DFT results

r²SCAN+D4 predicts that MgCdZnO3 [P-3m1] has a mean atomic volume of 10.6 A^3/atom. HSE06 predicts that HfTiZnIn [P4mm] has an enthalpy of formation of -0.15 eV per atom.